DFT results

1. clean Cu(111) vs. amorphous Al2O3 with 7.2 OH/nm², initial uptake of trimethylaluminium after the inhibitor acetic acid (100 Pa; a layer with a one-molecule gap in each cell wherever it stays), p_precursor = 10 Pa: transition-state theory on rev-vdW-DF2//r2SCAN+rVV10 (no better than guessing on published processes) (remark: this method missed its lab check on sticking probabilities; first steps on ideal surfaces, not a film's selectivity; one patch of a glass that a learned potential made; the slab has a lower form; this approach missed its lab check on selectivity; uptake on Al2O3 is rough; uptake on Cu(111) is rough) log10 of the uptake rate on Cu(111) over that on Al2O3 (150 °C) -0.1, log10 of the uptake rate on Cu(111) over that on Al2O3 (250 °C) 0.3